DFT results

Q: What does rev-vdW-DF2 give for the reaction Si2Cl6* → SiCl2SiCl3* + Cl* on Si-terminated CoSi2(111) precovered with 2.7 Me-amd per nm² (1.49 nm² cell, Me-amd: N,N'-dimethylacetamidinate) (remark: the layer has a lower arrangement that the search missed; the barrier may be too low, as DFT didn't follow the whole path)?
A: The d(Cl–Si) at the transition state for the bond being cleaved is 2.37 angstrom, the ν_imag of the transition state (magnitude, slab frozen) is 116 cm^-1, the net charge on the adsorbate at the saddle point (Bader partitioning) is -0.83 e and the E_ZPE(TS) − E_ZPE(IS) is -0.05 eV.

Q: What does rev-vdW-DF2 give for the surface reaction Si₂Cl₆* → SiCl₂SiCl₃* + Cl* over IrSi(011), Si-terminated, axes b < a < c, with a preadsorbed Si density of 7.6 per nm² (1.57 nm² cell)?
A: The d(Cl–Si) at the transition state for the bond being cleaved is 2.21 angstrom, the ν_imag of the transition state (magnitude, slab frozen) is 29 cm^-1, the net charge on the adsorbate at the saddle point (Bader partitioning) is -0.42 e and the E_ZPE(TS) − E_ZPE(IS) is -0.03 eV.